Simulation summary

Calculations on Mn6Si (R-3m) with r²SCAN (remark: doubtful) yield a net spin moment of 1.04 Bohr magnetons per atom.
With r2SCAN+rVV10, we obtain for Cr2NbSe5S (Cm) (+0.5% [010] uniaxial strain) a net spin moment of 0.58 Bohr magnetons per atom.
With HSE06+D3(BJ), we obtain for CuF2 (Cmce) (in the AuF2 lattice) a net spin moment of 0.33 Bohr magnetons per atom.
With OFR2, we obtain for Ni7W (Fm-3m) (remark: doubtful) a net spin moment of 0.19 Bohr magnetons per atom.